Calculated properties

DFT (r2SCAN) run on 4H-SiC, P–C defect pair (P_Si–Cᵢ), 4H polytype, charge -1, C1 but nearly Cs symmetry, atom: the defect's C, with 1 C, 1 P and 3 Si as neighbours finished: highest single-atom vibrational wavenumber with all other atoms frozen = 1212 cm⁻¹, Einstein wavenumber along the intermediate principal axis (all other atoms fixed) = 822 cm⁻¹, lowest principal Einstein frequency of the atom with the rest of the lattice held fixed = 328 cm⁻¹